crystal, space group, functional, remark, alloy formation enthalpy from the P4/nmm parent compounds PuOF and PuSF [meV atom⁻¹]
Pu2SOF2, P-4m2, BEEF-vdW, doubtful: it includes the strain energy of another functional's geometry, 196.7